r2SCAN run on tetragonal Sr₂AuAl₇ (#99), neutral Au interstitial (Auᵢ), 40 atoms/cell finished: electronic density of states near the Fermi level (within about 0.4 eV) = 0.292 states/eV per atom
PBEsol run on monoclinic Sr₃Pd₇Si₂ (#12) finished: electronic density of states near the Fermi level (within about 0.4 eV) = 0.394 states/eV per atom
HISS run on monoclinic Hf₅TiCN₅ (#6), neutral C-on-N antisite defect (C_N) (site 4 of 5), 24 atoms/cell finished: electronic density of states near the Fermi level (within about 0.4 eV) = 0.230 states/eV per atom
r2SCAN run on orthorhombic Nb₁₁Mo (#65) finished: electronic density of states near the Fermi level (within about 0.4 eV) = 1.292 states/eV per atom
BEEF-vdW run on trigonal TiSi₂ (#153), substitutional Mg on the Ti site (Mg_Ti), site fraction 1/9 finished: electronic density of states near the Fermi level (within about 0.4 eV) = 0.419 states/eV per atom
HSE06 run on cubic WCr₄Al (#216), neutral W-on-Cr antisite defect (W_Cr), 24 atoms/cell finished: electronic density of states near the Fermi level (within about 0.4 eV) = 0.384 states/eV per atom
HSE06 run on trigonal ScZrSi (#157), substitutional Ge on the Si site (Ge_Si) (next to 6 Sc and 3 Zr), site fraction 1/18 finished: electronic density of states near the Fermi level (within about 0.4 eV) = 0.757 states/eV per atom
PBEsol run on alpha-MoB₂ (#191) finished: electronic density of states near the Fermi level (within about 0.4 eV) = 0.481 states/eV per atom
LDA run on orthorhombic Zr₂Zn₃In₃ (#47) finished: electronic density of states near the Fermi level (within about 0.4 eV) = 0.293 states/eV per atom
HSE03 run on cubic ScCu₄Al (#216), substitutional Zn on the Al site (Zn_Al), site fraction 1/4 finished: electronic density of states near the Fermi level (within about 0.4 eV) = 0.276 states/eV per atom
LDA run on monoclinic Zr₃Ti₄NiSi₈ (#6), neutral vacancy on the Si sublattice (V_Si) (site 1 of 8), 32 atoms/cell finished: electronic density of states near the Fermi level (within about 0.4 eV) = 0.634 states/eV per atom
r2SCAN run on Co2AuSe4 (I41/amd), neutral B interstitial, 28-atom cell finished: electronic density of states near the Fermi level (within about 0.4 eV) = 0.333 states/eV per atom
LDA run on monoclinic Sn₂AsSe₂ (#12) finished: electronic density of states near the Fermi level (within about 0.4 eV) = 0.316 states/eV per atom
PBEsol run on trigonal Ag₂CrO₂ (#164) finished: electronic density of states near the Fermi level (within about 0.4 eV) = 0.432 states/eV per atom, DOS spin polarization near EF = 86.47 %, maximum atom-resolved spin moment = 2.296 μ_B
PBEsol run on tetragonal Ti₃PtO (#140) finished: electronic density of states near the Fermi level (within about 0.4 eV) = 0.951 states/eV per atom, GH = 26.77 GPa, VRH Young's modulus = 76.96 GPa, elastic stiffness coefficient c11 = 270.6 GPa, elastic stiffness coefficient c12 = 191.2 GPa, elastic stiffness coefficient c13 = 170.3 GPa
HSE06 run on Ti3MnFe2 (P4/mmm), Cu substituting for Mn, 1 in 4 finished: electronic density of states near the Fermi level (within about 0.4 eV) = 0.231 states/eV per atom, DOS spin polarization near EF = -3.36 %, M_tot per cell = 0.486 μ_B, maximum atom-resolved spin moment = 0.806 μ_B
r²SCAN+rVV10 run on AuCu5Sn3Bi3 (P3m1), Fe substituting for Cu (site 1 of 5), 1 in 15 finished: electronic density of states near the Fermi level (within about 0.4 eV) = 0.400 states/eV per atom, DOS spin polarization near EF = -4.57 %, M_tot per cell = 2.782 μ_B, maximum atom-resolved spin moment = 2.738 μ_B
PBEsol run on rhombohedral VMo₄ (#166), substitutional Nb on the vanadium site (Nb_V), site fraction 1/7 finished: electronic density of states near the Fermi level (within about 0.4 eV) = 0.565 states/eV per atom
r²SCAN+SOC run on tetragonal ZrNi₂Si₂ (#139) finished: electronic density of states near the Fermi level (within about 0.4 eV) = 0.582 states/eV per atom
r²SCAN+SOC run on orthorhombic Zr₂CuSi₄ (#63) finished: electronic density of states near the Fermi level (within about 0.4 eV) = 0.265 states/eV per atom
N12 run on tetragonal TaW₇ (#115), substitutional Zr on the Ta site (Zr_Ta), site fraction 1/4 finished: electronic density of states near the Fermi level (within about 0.4 eV) = 0.564 states/eV per atom
LDA run on ZrFeCoIn (F-43m) (remark: doubtful: the average over energy may be far from the value at the Fermi level itself, and can even change the other way) finished: electronic density of states near the Fermi level (within about 0.4 eV) = 0.741 states/eV per atom
PBEsol run on tetragonal Hf₂Sb (#139) finished: electronic density of states near the Fermi level (within about 0.4 eV) = 0.712 states/eV per atom
LDA run on rhombohedral CrSb₃S₈ (#166) finished: electronic density of states near the Fermi level (within about 0.4 eV) = 0.303 states/eV per atom, DOS spin polarization near EF = -10.18 %, maximum atom-resolved spin moment = 1.946 μ_B